Simulation summary

FeSiTe3 [R-3] by r2SCAN+rVV10 → density ρ 5.57 g/cm³, formation energy with respect to competing phases 83 meV per atom, cohesive energy of the solid 3.49 eV/atom
Fe2(SeO4)3 [R-3] by r2SCAN+U → density ρ 3.69 g/cm³, formation energy with respect to competing phases -50 meV per atom